crystal; symmetry; case; theory; work function [eV]
intermetallic PdAu2Sn6(100) surface; C2/m; 10.1-Å-thick slab; HSE12s; 4.45
MoAl2; Cmcm; (001) surface, 7.3 Å film; r2SCAN; 4.28